According to r²SCAN, monoclinic Li$_{2}$HgGeS$_{3}$Se (space group Cc, no. 9) has a volume of 22.4 Å³ per atom.
According to PET-OMat-S (machine-learned potential), monoclinic Pt$_{3}$S$_{3}$TeSe$_{2}$ (space group Cm, no. 8) ((001)-plane biaxial strain: -0.8%) (remark: doubtful: it relaxed to a cell whose proportions differ from the given one's by over 8%) has an energy relative to the unstrained cell of 0.871 meV/atom and a mean in-plane stress, positive in tension of -0.724 GPa.
According to HSE06+D3, trigonal InGa$_{2}$TeSe$_{2}$ (space group P3m1, no. 156) ((0001)-plane biaxial strain: +1%) has a theoretical band gap of 0.79 eV.
At the r²SCAN level, trigonal CrVZrN$_{3}$ (chromium vanadium zirconium nitride) (space group P3m1, no. 156) ((0001)-plane biaxial strain: +1.5%) (remark: doubtful) shows a volume of 10.3 Å³ per atom.